AM05+U predicts that Zn2CdS3 (I-4m2, no. 119) has a direction-averaged hole mass m_h (harmonic mean) of 0.381 m_e.
DFT (PBEsol) predicts that CuAuLu2Ge2 (P3m1, no. 156) (on the lattice of Y2AuCuGe2) (remark: doubtful) has a room-temperature resistivity of 58 μΩ·cm.
DFT (PBEsol) predicts that SnZnAu2SeTe3 (Cm, no. 8) has a N(E) within ~0.2 eV of E_F of 0.212 states/eV per atom.
DFT-LDA predicts that AuIn4SbAs4 (Imm2, no. 44) (remark: doubtful: it includes the strain energy of another functional's geometry) has an E_mix (ref. In4AuSb5 and In4AuAs5, both Imm2) of -15.74 meV per atom.
Measurements on InAgTe2 (chalcopyrite, I-42d) find a band gap of 0.96 eV. evGW0@r2SCAN predicts that InAgTe2 (I-42m, no. 121) has a calculated band gap of 1.9 eV.
r2SCAN-L gives Al2LiSc3 (P4/mmm, no. 123) a cell volume per atom of 20 A^3/atom.
r2SCAN+rVV10 gives MnRb2CsO4 (I-4, no. 82) a formation energy per atom of -1.8 eV atom⁻¹.
r2SCAN+D3(BJ) predicts that TaOI3 (C2/m, no. 12) has a formation energy per atom of -1.5 eV atom⁻¹.